Calculated properties

1. N$_2$(ads) → 2 N(ads) on Rh(100): rev-vdW-DF2 transition-state N–N bond length for the bond being broken 1.89 Å, TS imaginary mode frequency with a frozen slab (absolute value) 508 cm⁻¹, transition-state net Bader charge of the adsorbate -0.99 e, ΔE$_{ZPE}$‡ for the forward reaction -0.05 eV